First-principles data

trigonal WSn4S10 (P-3m1)
functional: r2SCAN+rVV10
calculated band-gap energy: 0.00 eV

TaSi (Fm-3m)
functional: SevenNet-l3i5 (machine-learned potential)
remark: without LO-TO splitting
highest-frequency Γ mode without LO–TO splitting: 382 1/cm

orthorhombic Si3GeSn2 (Imm2), +1.5% biaxial strain in the (001) plane
functional: PBEsol
volume: 25.3 A^3/atom

TlTe (I4/mcm), +1% biaxial strain in the (100) plane
functional: PBE
calculated band-gap energy: 0.00 eV

rhombohedral AuInSeTe (R3m), +0.8% uniaxial strain along [0001]
functional: PBE
volume: 32.4 A^3/atom

orthorhombic MoCr2Si6 (C222), -0.8% biaxial strain in the (001) plane
functional: PET-OMAD-S+D3(BJ) (machine-learned potential)
volume: 11.7 A^3/atom

CdZn2Te3 (C2221), +1.5% biaxial strain in the (100) plane
functional: GLLB-SC
conduction-band effective mass: 0.09 m_e

tetragonal ZrGeSb (P4/nmm), +3% shear strain between [100] and [001]
functional: PBEsol
D(E) averaged from about 0.2 eV below to about 0.2 eV above EF: 0.346 states/eV per atom
energy difference ΔE with respect to the unstrained lattice: 4.741 meV per atom
shearing stress (τ): 2.528 GPa

Zn5S4Se (I-4m2), -2.4% biaxial strain in the (001) plane
functional: r²SCAN
conduction-band effective mass: 0.18 m_e

monoclinic Sc3Ga2AlN6 (Cm)
functional: PBEsol
hole effective mass (harmonic mean over directions): 0.521 m_e

beta-pyrochlore CsOs2O6
functional: PBEsol
volume: 14.5 A^3/atom

rhombohedral NdMo6Te8 (R-3)
functional: PET-OMat-S (machine-learned potential)
volume: 25.4 A^3/atom

monoclinic Ga2Al5As7 (C2), C2 order with 48% unlike pairs
functional: GFN1-xTB (tight binding)
volume: 22.3 A^3/atom

tetragonal ThTc2Si2 (I4/mmm), -0.8% biaxial strain in the (001) plane
functional: WC+SOC
D(E) averaged from about 0.2 eV below to about 0.2 eV above EF: 0.949 states/eV per atom

orthorhombic Pb2SnTiO6 (Amm2)
functional: WC
calculated direct band gap: 2.025 eV

tetragonal IrCo2Ni (P4/mmm)
functional: PBE
ΔEf: 0.07 eV per atom